Calculated properties

| Crystal | Symmetry | Case | Method | Remark | Result |
|---|---|---|---|---|---|
| Ni2SnBi intermetallic | #164 | periodic 4/4 multilayer | r2SCAN meta-GGA | - | density of states within about 0.4 eV of the Fermi level 0.527 states/eV per atom |
| WCo2Al intermetallic | #123 | - | DFT (PBEsol) | - | density of states within about 0.4 eV of the Fermi level 1.044 states/eV per atom |
| CoCuAs4 | P-1 | - | WC | - | density of states within about 0.4 eV of the Fermi level 0.343 states/eV per atom |
| CoNiPtCu3 intermetallic | #156 | periodic 2/2 multilayer | DFT (PBEsol) | doubtful | density of states within about 0.4 eV of the Fermi level 0.802 states/eV per atom; spin polarisation near the Fermi level -47.71 % |